With GGA-PBE, we obtain for cubic ordered Na0.75Li0.25H in Pm-3m, #221 a mean electronic relative permittivity of 3.281, a long-wavelength refractive index (mean over directions) of 1.811 and a birefringence (extraordinary less ordinary index) of 0.000.

Calculations on rhombohedral Rb2SBr3I3 in R3m, #160 with GGA-PBEsol (remark: doubtful) yield a mean electronic relative permittivity of 6.694 and a long-wavelength refractive index (mean over directions) of 2.587.

With GGA-PBE, we obtain for tetragonal Ba2SrSnHf4O12 in I4/mmm, #139 a mean electronic relative permittivity of 5.130, a long-wavelength refractive index (mean over directions) of 2.265 and a birefringence (extraordinary less ordinary index) of -0.018.

With GGA-PBEsol, we obtain for cubic barium titanate in Pm-3m, #221 a mean electronic relative permittivity of 6.798, a long-wavelength refractive index (mean over directions) of 2.607 and a birefringence (extraordinary less ordinary index) of 0.000. In the lab, BaTiO3 (Pm-3m) shows a refractive index of 2.4 (cubic perovskite, single crystal). In the lab, BaTiO3 (P4mm) shows an electronic permittivity of 5.76 (approximate, square of visible refractive index 2.4) and a size of the birefringence of 0.097 (single crystal, at 450 nm).